r²SCAN run on tetragonal TeTi3 (I-4) finished: d ln M/d ln V = 4.72, bulk modulus of elasticity = 116 GPa
r²SCAN run on hexagonal Cu5Gd finished: d ln M/d ln V = -0.04, bulk modulus of elasticity = 120 GPa
r²SCAN run on tetragonal Mn3Pd4Sn (I4/mmm) finished: d ln M/d ln V = 0.35, bulk modulus of elasticity = 137 GPa
r2SCAN+rVV10 run on monoclinic Ba3NiSr (Cc) finished: d ln M/d ln V = 0.61, bulk modulus of elasticity = 11.2 GPa